Simulation summary

Q: What does r2SCAN+rVV10 give for C24H32Br2N4O6 (P-1)?
A: The modulus of elasticity in shear is 6.2 GPa, the Young modulus is 16.0 GPa, the Poisson coefficient is 0.29, the density is 1.69 g cm⁻³, the inverse volume compressibility is 11.7 GPa and the A_U is 7.6.

Q: What does DFT (r2SCAN) give for Y2AgC (R-3m)?
A: The modulus of elasticity in shear is 37.4 GPa, the Young modulus is 96.1 GPa, the Poisson coefficient is 0.28, the density is 5.84 g cm⁻³, the inverse volume compressibility is 73.5 GPa and the A_U is 0.64.